First-principles data

With r²SCAN+rVV10 with HSE06 band edges, we obtain for a vertical In2Se3-tet/Mo0.5W0.5Te2 heterostructure of monolayers (remark: this method failed a lab check: barrier for holes) an Ev(bottom layer) - Ev(top layer) of 0.549 eV.